Formula & Space group & Method & Te 5p PDOS per atom integrated over occupied states & Te 5p-band center vs. E$_F$ (occupied states) [eV] & O 2p PDOS per atom integrated over occupied states & O 2p-band center vs. E$_F$ (occupied states) [eV] \\
\hline
TiP$_3$TeO$_{12}$ & R3c & DFT (r2SCAN) & 1.5 & -8.99 & 4.9 & -4.73 \\